Simulation summary

Q: What does r2SCAN+D3(BJ) give for AsTe2 in No. 12 (at the lattice parameters of SbTe2)?
A: The lowest optical phonon frequency at Γ (imaginary shown as negative) is -99.18 cm⁻¹.

Task: estimate the GGA-PBEsol result for NiTaP in No. 187.
Answer: c13 163.0 GPa, c33 318.6 GPa, c44 153.1 GPa, ωp ∥ c 1.853 eV, ⟨ρλ⟩ (orientational average) 55.37 10⁻¹⁶ Ω m² and resistivity–mean free path product in the basal plane 55.30 10⁻¹⁶ Ω m²

Q: What does MACE-MPA-0 (machine-learned potential) give for Ag3Zr2 in No. 129?
A: The lowest optical phonon frequency at Γ (imaginary shown as negative) is 51.79 cm⁻¹.

Task: estimate the r2SCAN meta-GGA result for Rb5H4Cl in Immm (remark: without LO-TO splitting).
Answer: top zone-centre optical mode 691 cm⁻¹

Q: What does r2SCAN meta-GGA give for Mg3CdTe4 in P-43m (remark: without LO-TO splitting)?
A: The top zone-centre optical mode is 270 cm⁻¹.

Task: estimate the GGA-PBEsol result for AlB2PAs2 in Imm2 (at 15 GPa).
Answer: lowest optical phonon frequency at Γ (imaginary shown as negative) 115.7 cm⁻¹, lattice thermal conductivity at 300 K, averaged over x, y and z 107.2 W/(m·K) and mean phonon thermal conductivity κph at 300 K, excluding phonon-isotope scattering 108.0 W/(m·K)

Task: estimate the GGA-PBEsol result for Zr2MgGe in No. 123 (remark: without LO-TO splitting).
Answer: top zone-centre optical mode 317 cm⁻¹

Q: What does HSE06 hybrid DFT give for KF2 in No. 139?
A: The volume is 17.2 Å³ per atom.